Computed values

BaSrZr2O6 (space group P4/mmm) by r²SCAN => me* 0.51 m_e
SrMgFeH6 (space group F-43m) by PBEsol => me* 0.87 m_e
ZnP2O6 (space group Cc), under uniaxial strain of +2% in the [100] direction by PBEsol => me* 0.52 m_e
MoW3S8, sheet by PBEsol => me* 0.39 m_e
La2O3 (space group Pbcn) by LAK => me* 1.67 m_e
TiSiO4 (space group F-43m), cell parameters taken from SnSiO4 by PBE+U => me* 4.30 m_e
PbGeSSe (space group Pmn21), +1.5% shear strain between [001] and [100] by PBE => me* 0.17 m_e
Cs4BiNbI12 (space group R-3m) by PBE (remark: doubtful) => me* 2.14 m_e
SnSi4C5 (space group R3m), +0.5% biaxial strain in the (0001) plane by GFN1-xTB (tight binding) => me* 0.66 m_e
LiInO2 (space group I4_1/amd), +2.4% (001) biaxial strain by LDA+SOC => me* 0.31 m_e
CdHgS2 (space group R3m) by r²SCAN => me* 0.06 m_e
MgZn2Se3 (space group Imm2), under uniaxial strain of +4.5% in the [001] direction by WC => me* 0.12 m_e